According to HSE06 hybrid DFT, a Si vacancy near the SiO$_2$/4H-SiC(11-20) interface (0.7 Å from interface 2 inside the 4H-SiC, coordinated by 3 C and 1 O) (remark: one site in one model; the defect moves or rebonds away from this site; includes a wider rearrangement of the stack; not converged with the cell's size; this method missed its lab check) has an ε$_{vert}$(+2 → +1) − E$_{VBM}$ of 4H-SiC of 1.84 eV, a relaxation energy after the vertical transition from charge +2 to +1 of 0.60 eV, an ε$_{vert}$(+1 → +2) − E$_{VBM}$ of 4H-SiC of 0.54 eV, a relaxation energy after the vertical transition from charge +1 to +2 of 0.69 eV and a ΔQ between the relaxed geometries of charge states +2 and +1 of 1.3 amu^½ Å.
According to HSE06 hybrid DFT, interstitial carbon close to the interface of Al$_2$O$_3$ with the (0001) face of 4H-SiC (3.6 Å into the 4H-SiC from interface 2, the C face, (000-1), of 4H-SiC against Al2O3, bonded to 1 C + 3 Si at charge +2, bonded to 1 C + 3 Si at charge -2) (remark: one site in one model; a metastable level; includes a wider rearrangement of the stack; not converged with the cell's size; this method missed its lab check; includes rebonding) has an ε$_{vert}$(+2 → +1) − E$_{VBM}$ of 4H-SiC of 1.93 eV, a relaxation energy after the vertical transition from charge +2 to +1 of 0.66 eV, an ε$_{vert}$(+1 → +2) − E$_{VBM}$ of 4H-SiC of -0.11 eV, a relaxation energy after the vertical transition from charge +1 to +2 of 1.38 eV and a ΔQ between the relaxed geometries of charge states +2 and +1 of 5.6 amu^½ Å.